First-principles data

Compound & System & Theory & Ground-state partial charge on arsenic from Bader analysis [e] & Change in As Bader charge relative to the perfect crystal [e] \\
\hline
cubic aluminum arsenide & Se-for-As substitution (Se$_{As}$), charge +1, atom: As with 4 Al at 2.44 to 2.47 Å, 4.0 Å from the defect & DFT (r2SCAN) & -1.99 & 0.00 \\
cubic gallium arsenide & As–C defect pair (As$_{Ga}$–C$_{As}$), charge +1, atom: As with 1 C at 2.01 Å and 3 As at 2.53 Å, part of the defect & DFT (r2SCAN) & 0.35 & 1.02 \\